First-principles data

When randomly distributed C interstitials in CoSi₂ (Fm-3m) (defect-to-lattice-site ratio 5.8:100, DFT site search used to set the initial position) is calculated with GGA-PBEsol (remark: the interstitials may not be on their most stable site), the ΔE per interstitial, started instead from the MLIP-selected site is 0.21 eV and the change in total energy per interstitial, starting instead near sites of Co and pushing those atoms between the sites is 0.13 eV.

We ran LDA on PBEsol geometries on randomly distributed N interstitials in AlIr (Pm-3m) (defect-to-lattice-site ratio 6.1:100, DFT site search used to set the initial position) (remark: the interstitials may not be on their most stable site; many interstitials left their starting site; a cell changed shape, which a film might not allow; not fully relaxed) and found that its ΔE per interstitial, started instead from the MLIP-selected site is 0.09 eV.